Computed values

Within PBEsol, rhombohedral perovskite AlBiO$_{3}$ (uniaxial [0001] strain of -2.4%) is found to have a mean transverse strain ε$_{trans}$ of 0.321 %.
Within r2SCAN, ordered Al$_{0.5}$In$_{0.5}$N in P3m1, trigonal (remark: without LO-TO splitting) is found to have a top zone-centre optical mode of 724 cm⁻¹.